bare W(110) surface, reaction triazole → C2H2N3* + H* (by C-H scission; triazole = 1,2,4-triazole), in-plane cell area 1.13 nm², pressure of the gas 10 Pa by transition-state theory on optB88-vdW//r2SCAN+rVV10 (remark: r2SCAN+rVV10 missed its lab check on sticking probabilities; a higher saddle may lie on the way; an upper limit; no saddle was found) => lg of the reactive collision probability at the surface at 250 °C 0.0
gas-phase reaction Hf(CH3CH(CH3)O)4 + SiH3OH → Hf(CH3CH(CH3)O)3(OSiH3) + CH3CH(CH3)OH, second reactant: a molecular model of a lone silanol, in its smallest model; surface modeled: silica by transition-state theory with Eckart tunneling on ωB97M-V//ωB97X-D3(BJ) (remark: not checked against measurements; overstated, as the saddle lies below the reactants) => log10 of the per-collision reaction probability at 100 °C in the high-pressure limit -2.2, log10 of the per-collision reaction probability at 200 °C in the high-pressure limit -3.4, log10 of the per-collision reaction probability at 300 °C in the high-pressure limit -4.1, log10 of the per-collision reaction probability at 400 °C in the high-pressure limit -4.6
hydroxylated m-ZrO2(-111) with 4.5 bridging OH/nm², reaction OH* + BuPO3H2 → O2P(OH)Bu* + H2O (BuPO3H2 = butylphosphonic acid), in-plane cell area 1.33 nm², pressure of the gas 10 Pa by transition-state theory on r2SCAN+rVV10 (remark: this method missed its lab check on sticking probabilities; an upper limit; no saddle was found; with estimated vibrations) => lg of the reactive collision probability at the surface at 250 °C 0.0
bare Mo(110) surface, reaction MoCl5 → MoCl4* + Cl* at a full inhibitor layer of trimethoxy(phenyl)silane (bound by SiPh(OMe)3 → SiC9H13O3* + ½ H2; 1.3 per nm²), less one molecule per cell,, in-plane cell area 1.54 nm², pressure of the gas 10 Pa by transition-state theory on rev-vdW-DF2//r2SCAN+rVV10 (remark: not checked against measurements; an upper limit; with estimated vibrations) => lg of the reactive collision probability at the surface at 400 °C 0.0
clean NiAl (110) facet, reaction Hf(NMe2)4 → C8H23HfN4* + H* (by C-H scission; Hf(NMe2)4 = tetrakis(dimethylamido)hafnium) at a full inhibitor layer of aniline (bound by aniline → C6H6N* + ½ H2; 4.3 per nm²), less one molecule per cell,, in-plane cell area 0.92 nm², pressure of the gas 10 Pa by transition-state theory on rev-vdW-DF2//r2SCAN+rVV10 (remark: not checked against measurements; with estimated vibrations) => lg of the reactive collision probability at the surface at 250 °C -18.1
gas-phase reaction SiCl3(CH2CH2CH3) + Si(OOH)(OSiH3)3 → Si(OSiH3)3(OOSiCl2(CH2CH2CH3)) + HCl, second reactant: a molecular model of a hydroperoxide; surface modeled: silica by transition-state theory with Eckart tunneling on ωB97M-V//ωB97X-D3(BJ) (remark: not checked against measurements) => log10 of the per-collision reaction probability at 100 °C in the high-pressure limit -19.6, log10 of the per-collision reaction probability at 200 °C in the high-pressure limit -17.2, log10 of the per-collision reaction probability at 300 °C in the high-pressure limit -15.6, log10 of the per-collision reaction probability at 400 °C in the high-pressure limit -14.5
bare Co(0001), reaction C4H9S* + H2O → BuSH + OH* at a full inhibitor layer of butanethiol (bound by BuSH → C4H9S* + ½ H2; 6.1 per nm²), 1.47 nm² cell, gas at 10 Pa by transition-state theory on rev-vdW-DF2//r2SCAN+rVV10 (remark: r2SCAN+rVV10 missed its lab check on layers' densities and losses; a higher saddle may lie on the way) => lg of the reactive collision probability at the surface at 250 °C -18.5
gas-phase protolysis Ir(MeCp)(chd) + HI → Ir(chd)I + MeCpH, MeCpH: 1-methylcyclopentadiene, chd: 1,3-cyclohexadiene by transition-state theory with Eckart tunneling on ωB97M-V//ωB97X-D3(BJ) (remark: this method missed its lab check on rates) => log10 of the per-collision reaction probability at 100 °C in the high-pressure limit -16.5, log10 of the per-collision reaction probability at 200 °C in the high-pressure limit -14.0, log10 of the per-collision reaction probability at 300 °C in the high-pressure limit -12.3, log10 of the per-collision reaction probability at 400 °C in the high-pressure limit -11.2
amorphous Si3N4, surface groups: 4.3 NH2/nm² + 4.3 NH/nm², reaction [C6H5S]* + Ru(tmm)(CO)3 → [C6H5S]Ru(tmm)(CO)2* + CO (Ru(tmm)(CO)3 = tricarbonyl(trimethylenemethane)ruthenium) at a full inhibitor layer of benzenethiol (bound by PhSH + NH2* → C6H5S* + NH3; 3.4 per nm²), less one molecule per cell,, in-plane cell area 1.16 nm², pressure of the gas 10 Pa by transition-state theory on HSE06-D3(BJ)//r2SCAN+rVV10 (remark: not checked against measurements; its edge-sharing tetrahedra may be unusually reactive; no saddle was found; one patch of a glass that a learned potential made; the products lie above the transition state; the slab has a lower form; with estimated vibrations) => lg of the reactive collision probability at the surface at 250 °C -19.3
amorphous Al2O3 film surface with an areal OH density of 7.2/nm², reaction Mo(CO)6 → Mo(CO)5* + CO at a full inhibitor layer of iodoethane (bound by EtI + H* → C2H5* + HI; 4.5 per nm²), in-plane cell area 1.11 nm², pressure of the gas 10 Pa by transition-state theory on optB88-vdW//r2SCAN+rVV10 (remark: not checked against measurements; no saddle was found; one patch of a glass that a learned potential made; the products lie above the transition state; the slab has a lower form; with estimated vibrations) => lg of the reactive collision probability at the surface at 250 °C -17.9
gas-phase reaction HF + cyclo[OSiH2OSiH2] → HOSiH2OSiH2F, second reactant: a molecular model of a siloxane ring of two Si; surface modeled: silica by transition-state theory with Eckart tunneling on ωB97M-V//ωB97X-D3(BJ) (remark: not checked against measurements) => log10 of the per-collision reaction probability at 100 °C in the high-pressure limit -7.1, log10 of the per-collision reaction probability at 200 °C in the high-pressure limit -6.3, log10 of the per-collision reaction probability at 300 °C in the high-pressure limit -5.8, log10 of the per-collision reaction probability at 400 °C in the high-pressure limit -5.5
bare WC(0001), ending in W, reaction MoOCl4 → MoOCl3* + Cl*, in-plane cell area 0.88 nm², pressure of the gas 10 Pa by transition-state theory on r2SCAN+rVV10 (remark: this method missed its lab check on sticking probabilities; an upper limit; no saddle was found) => lg of the reactive collision probability at the surface at 250 °C 0.0
gas-phase oxidative addition Ru(PhEt) + NH3 → RuH(PhEt)(NH2), PhEt: ethylbenzene by transition-state theory with Eckart tunneling on ωB97M-V//ωB97X-D3(BJ) (ωB97X-V for some structures) (remark: this method missed its lab check on rates; needs a change of spin, so may be far slower; may be far slower at low pressure) => log10 of the per-collision reaction probability at 100 °C for the triplet pathway in the high-pressure limit -6.4, log10 of the per-collision reaction probability at 200 °C for the triplet pathway in the high-pressure limit -5.9, log10 of the per-collision reaction probability at 300 °C for the triplet pathway in the high-pressure limit -5.6, log10 of the per-collision reaction probability at 400 °C for the triplet pathway in the high-pressure limit -5.3
gas-phase reaction of RhCl(CO)2 with CH3CH(CH3)OH to form Rh(CH3CH(CH3)O)(CO)2 by proton transfer and HCl elimination by transition-state theory with Eckart tunneling on ωB97M-V//ωB97X-D3(BJ) (remark: this method missed its lab check on rates) => log10 of the per-collision reaction probability at 100 °C in the high-pressure limit -10.1, log10 of the per-collision reaction probability at 200 °C in the high-pressure limit -9.4, log10 of the per-collision reaction probability at 300 °C in the high-pressure limit -8.9, log10 of the per-collision reaction probability at 400 °C in the high-pressure limit -8.6
clean TiN (100) facet, reaction Mo(PhEt)2 → Mo(PhEt)* + PhEt* (Mo(PhEt)2 = bis(ethylbenzene)molybdenum) at a full inhibitor layer of bis(dimethylamino)dimethylsilane (bound by SiMe2(NMe2)2 → SiC4H12N* + C2H6N*; 1.1 per nm²), less one molecule per cell,, in-plane cell area 1.78 nm², pressure of the gas 10 Pa by transition-state theory on rev-vdW-DF2//r2SCAN+rVV10 (remark: not checked against measurements; a structure isn't fully relaxed; from a constrained structure, not a true saddle; with estimated vibrations) => lg of the reactive collision probability at the surface at 250 °C -0.2
gas-phase H2O activation by Rh(CH2CHCH2)(CO) through oxidative addition to yield RhH(CH2CHCH2)(OH)(CO) by transition-state theory with Eckart tunneling on ωB97M-V//ωB97X-D3(BJ) (remark: this method missed its lab check on rates; may be far slower at low pressure) => log10 of the per-collision reaction probability at 100 °C in the high-pressure limit -11.8, log10 of the per-collision reaction probability at 200 °C in the high-pressure limit -10.3, log10 of the per-collision reaction probability at 300 °C in the high-pressure limit -9.3, log10 of the per-collision reaction probability at 400 °C in the high-pressure limit -8.5
bare Ru(0001) surface, reaction SiH2(NEt2)2 → SiH(NEt2)2* + H* (SiH2(NEt2)2 = bis(diethylamino)silane), in-plane cell area 1.57 nm², pressure of the gas 10 Pa by transition-state theory on r2SCAN+rVV10 (remark: this method missed its lab check on sticking probabilities; an upper limit; no saddle was found) => lg of the reactive collision probability at the surface at 250 °C 0.0
gas-phase ligand-exchange reaction TaF5 + SiH2Cl2 → TaHF4 + SiHCl2F by transition-state theory with Eckart tunneling on ωB97M-V//ωB97X-D3(BJ) (remark: not checked against measurements) => log10 of the per-collision reaction probability at 100 °C in the high-pressure limit -14.0, log10 of the per-collision reaction probability at 200 °C in the high-pressure limit -12.2, log10 of the per-collision reaction probability at 300 °C in the high-pressure limit -11.1, log10 of the per-collision reaction probability at 400 °C in the high-pressure limit -10.2
wurtzite CoO(0001) with 5.7 bridging OH per nm² (a model of cobalt's native oxide), reaction O-H* + HfCl4 → O-HfCl3* + HCl, 1.40 nm² cell, gas at 10 Pa by transition-state theory on HSE06-D3(BJ)//r2SCAN+rVV10 (remark: r2SCAN+rVV10 missed its lab check on sticking probabilities; other bonds change too; the products lie above the transition state; the saddle covers only an earlier part of the step; the saddle covers only part of the step; with estimated vibrations) => lg of the reactive collision probability at the surface at 250 °C 0.0
gas-phase Si2H6 activation by Pt(PF3)3 through oxidative addition to yield Pt(SiH3)2(PF3)3 by transition-state theory with Eckart tunneling on ωB97M-V//ωB97X-D3(BJ) (remark: this method missed its lab check on rates; may be far slower at low pressure) => log10 of the per-collision reaction probability at 100 °C in the high-pressure limit -7.3, log10 of the per-collision reaction probability at 200 °C in the high-pressure limit -6.9, log10 of the per-collision reaction probability at 300 °C in the high-pressure limit -6.6, log10 of the per-collision reaction probability at 400 °C in the high-pressure limit -6.4
the gas-phase reaction SiCl(CH3)3 + cyclo[CH2SiH2CH2SiH2] → Si(CH3)3(CH2SiH2CH2SiH2Cl), second reactant: a molecular model of a carbosilane ring of two Si; surface modeled: a low-k organosilicate by transition-state theory with Eckart tunneling on ωB97M-V//ωB97X-D3(BJ) (remark: not checked against measurements; another of the model's groups binds in the highest saddle, which may lie too low) => log10 of the per-collision reaction probability at 100 °C in the high-pressure limit -33.5, log10 of the per-collision reaction probability at 200 °C in the high-pressure limit -27.7, log10 of the per-collision reaction probability at 300 °C in the high-pressure limit -23.9, log10 of the per-collision reaction probability at 400 °C in the high-pressure limit -21.3
the gas-phase oxidative addition Ru(cymene) + NH3 → RuH(cymene)(NH2), cymene: p-cymene by transition-state theory with Eckart tunneling on ωB97M-V//ωB97X-D3(BJ) (ωB97X-V for some structures) (remark: this method missed its lab check on rates; needs a change of spin, so may be far slower; may be far slower at low pressure) => log10 of the per-collision reaction probability at 100 °C for the triplet pathway in the high-pressure limit -6.3, log10 of the per-collision reaction probability at 200 °C for the triplet pathway in the high-pressure limit -5.9, log10 of the per-collision reaction probability at 300 °C for the triplet pathway in the high-pressure limit -5.7, log10 of the per-collision reaction probability at 400 °C for the triplet pathway in the high-pressure limit -5.4
gas-phase insertion MoH2Cp2 + SiCl2 → MoH(SiHCl2)Cp2 by transition-state theory with Eckart tunneling on ωB97M-V//ωB97X-D3(BJ) (remark: this method missed its lab check on rates; part of the path wasn't followed, so the barrier may be higher; may be far slower at low pressure) => log10 of the per-collision reaction probability at 100 °C in the high-pressure limit -8.5, log10 of the per-collision reaction probability at 200 °C in the high-pressure limit -7.9, log10 of the per-collision reaction probability at 300 °C in the high-pressure limit -7.4, log10 of the per-collision reaction probability at 400 °C in the high-pressure limit -7.1
gas-phase ligand exchange MoH2Cp2 + Al(C2H5)3 → MoH(C2H5)Cp2 + AlH(C2H5)2 by transition-state theory with Eckart tunneling on ωB97M-V//ωB97X-D3(BJ) (remark: not checked against measurements) => log10 of the per-collision reaction probability at 100 °C in the high-pressure limit -26.9, log10 of the per-collision reaction probability at 200 °C in the high-pressure limit -22.7, log10 of the per-collision reaction probability at 300 °C in the high-pressure limit -19.9, log10 of the per-collision reaction probability at 400 °C in the high-pressure limit -17.9
Ga(C2H5)3 + Si2H6 → Ga(C2H5)2(SiH3) + SiH3CH2CH3 (silylation, gas phase) by transition-state theory with Eckart tunneling on ωB97M-V//ωB97X-D3(BJ) (remark: not checked against measurements) => log10 of the per-collision reaction probability at 100 °C in the high-pressure limit -24.4, log10 of the per-collision reaction probability at 200 °C in the high-pressure limit -20.5, log10 of the per-collision reaction probability at 300 °C in the high-pressure limit -17.9, log10 of the per-collision reaction probability at 400 °C in the high-pressure limit -16.1
amorphous HfO2 film surface with an areal OH density of 6.7/nm², reaction O-H* + ZrCl4 → O-ZrCl3* + HCl, in-plane cell area 1.19 nm², pressure of the gas 10 Pa by transition-state theory on r2SCAN+rVV10 (remark: this method missed its lab check on sticking probabilities; one patch of a glass that a learned potential made; with estimated vibrations) => lg of the reactive collision probability at the surface at 250 °C 0.0
gas-phase reaction MoF6 + cyclo[NHSiH2NHSiH2] → Mo(cyclo[NSiH2NHSiH2])F5 + HF, second reactant: a molecular model of a silazane ring of two Si; surface modeled: silicon nitride by transition-state theory with Eckart tunneling on ωB97M-V//ωB97X-D3(BJ) (remark: not checked against measurements; a structure keeps a stray imaginary mode) => log10 of the per-collision reaction probability at 100 °C in the high-pressure limit -13.8, log10 of the per-collision reaction probability at 200 °C in the high-pressure limit -12.1, log10 of the per-collision reaction probability at 300 °C in the high-pressure limit -10.9, log10 of the per-collision reaction probability at 400 °C in the high-pressure limit -10.0
gas-phase reaction Si(CH3)3(N(CH3)2) + Si(O)(OSiH3)3 → Si(CH2)(CH3)2(N(CH3)2) + Si(OH)(OSiH3)3, second reactant: a molecular model of a non-bridging oxygen, which is an Si-O radical; surface modeled: silica by transition-state theory with Eckart tunneling on ωB97M-V//ωB97X-D3(BJ) (remark: not checked against measurements; overstated, as the saddle lies below the reactants) => log10 of the per-collision reaction probability at 100 °C in the high-pressure limit -5.3, log10 of the per-collision reaction probability at 200 °C in the high-pressure limit -6.0, log10 of the per-collision reaction probability at 300 °C in the high-pressure limit -6.4, log10 of the per-collision reaction probability at 400 °C in the high-pressure limit -6.7
gas-phase protolysis CoCp(CO)2 + HCOOH → Co(HCOO)(CO)2 + CpH by transition-state theory with Eckart tunneling on ωB97M-V//ωB97X-D3(BJ) (remark: this method missed its lab check on rates; needs a change of spin, so may be far slower) => log10 of the per-collision reaction probability at 100 °C for the triplet pathway in the high-pressure limit -11.5, log10 of the per-collision reaction probability at 200 °C for the triplet pathway in the high-pressure limit -10.0, log10 of the per-collision reaction probability at 300 °C for the triplet pathway in the high-pressure limit -9.0, log10 of the per-collision reaction probability at 400 °C for the triplet pathway in the high-pressure limit -8.3
amorphous SiO2 film surface with an areal OH density of 4.1/nm², reaction [C4H12NSi]* + Mo(C6H6)2 → [C4H12NSi]Mo(C6H6)* + C6H6 at a full inhibitor layer of bis(dimethylamino)dimethylsilane (bound by SiMe2(NMe2)2 + H* → SiC4H12N* + C2H7N; 2.1 per nm²), in-plane cell area 1.45 nm², pressure of the gas 10 Pa by transition-state theory on ωB97M-V//r2SCAN+rVV10 (remark: not checked against measurements; a structure isn't fully relaxed; from a constrained structure, not a true saddle; one patch of a glass that a learned potential made; the slab has a lower form; with estimated vibrations) => lg of the reactive collision probability at the surface at 250 °C -18.8
gas-phase reaction HF + SiCl(OSiH3)3 → HCl + SiF(OSiH3)3, second reactant: a molecular model of a chloride; surface modeled: silica by transition-state theory with Eckart tunneling on ωB97M-V//ωB97X-D3(BJ) (remark: not checked against measurements) => log10 of the per-collision reaction probability at 100 °C in the high-pressure limit -20.6, log10 of the per-collision reaction probability at 200 °C in the high-pressure limit -17.3, log10 of the per-collision reaction probability at 300 °C in the high-pressure limit -15.1, log10 of the per-collision reaction probability at 400 °C in the high-pressure limit -13.6
the gas-phase protolysis WO2Cl2 + HI → WO2ClI + HCl by transition-state theory with Eckart tunneling on ωB97M-V//ωB97X-D3(BJ) (remark: this method missed its lab check on rates) => log10 of the per-collision reaction probability at 100 °C in the high-pressure limit -13.5, log10 of the per-collision reaction probability at 200 °C in the high-pressure limit -11.5, log10 of the per-collision reaction probability at 300 °C in the high-pressure limit -10.1, log10 of the per-collision reaction probability at 400 °C in the high-pressure limit -9.2